Simulation summary

A substitutional Ag impurity at the B site (Ag_B) in B₂Hf (No. 191) was studied in PBEsol on r2SCAN geometries (remark: not checked against measurements; may not be converged with the cell's size), where its Ag impurity formation energy, referenced to bulk Ag and bulk B equals 5.86 eV.

the gas-phase dissociative ionization e⁻ + AlMe3(thf) → AlMe2(thf) + CH3⁺ + 2 e⁻ (thf: tetrahydrofuran) was studied in CCSD(T)//ωB97X-D3(BJ) (remark: not checked against measurements), where its reaction threshold energy from thermochemistry at 0 K equals 13.48 eV.

the gas-phase ligand exchange NbCp(CO)4 + AlCl3 → NbCl(CO)4 + AlCpCl2 was studied in PBE0-D3(BJ) on a saddle from the learned potential OrbMol-v2 (remark: not checked against measurements; DFT didn't confirm this saddle), where its electronic energy of the transition structure in step 2 of the 2-step singlet mechanism referenced to the isolated reactants equals 36.3 kJ mol⁻¹.

the transition state of the gas-phase protolysis MoO2(acac)2 + N2H4 → MoO2(NH2NH)(acac) + Hacac (singlet path; Hacac: acetylacetone (enol), acac: acetylacetonate) was studied in ωB97X-D3(BJ), where its bond-breaking Mo···O distance equals 2.31 Å, its breaking-bond Mo-O MBO equals 0.25, its bond-breaking H···N distance equals 1.65 Å, its breaking-bond H-N MBO equals 0.19, its forming Mo–N bond length equals 2.02 Å and its Mayer bond order of the developing molybdenum–nitrogen bond equals 0.97.

Within RPBE on r2SCAN geometries, interstitial F at the I2 stacking fault on (0001) in Zr (P63/mmc) (remark: not checked against measurements) is found to have a segregation energy at the lowest-energy site in the fault (negative = bound) of -0.137 eV.

an extra W atom in amorphous TiO2 (mean over cells' lowest sites) was studied in r2SCAN (remark: not checked against measurements; a learned potential made the glass; charge or spin leaves the guest in some cells; a charge between them is left out, as it didn't stay on the guest), where its (6+/4+) CTL above the VBM equals 2.49 eV.

Within ωB97M-V//r2SCAN+rVV10, the reaction O-H* + O-ZrBr3* → (O)2ZrBr2* + HBr (later ligand exchange; following O-H* + ZrBr4 → O-ZrBr3* + HBr; the grafted Zr is bonded to two O and one OH of the surface) on monoclinic ZrO₂(1̄11) with a bridging hydroxyl coverage of 4.5 OH/nm² (1.33 nm² cell) (remark: not checked against measurements; may be largely strain) is found to have a ΔE_des of the gaseous product of 0.60 eV.

Cd on Si's site at the 30° Shockley partial in Si (Fd-3m) (Burgers vector 1/6⟨112⟩, line along ⟨110⟩, glide plane (111), core structure: glide set, with its core atoms paired along the line, one defect per 15.4 Å of line) was studied in r2SCAN, where its distance between Cd and its closest neighboring atom at the core, charge 0 equals 2.52 Å, its Loewdin partial charge of the cadmium atom at the dislocation core, for overall defect charge 0 equals 1.26 e, its core-centre distance of the minimum-energy site, charge 0 equals 2.0 Å and its excess Voronoi cell volume in the defect-free core at its preferred segregation site (charge state 0) equals 8.2 %.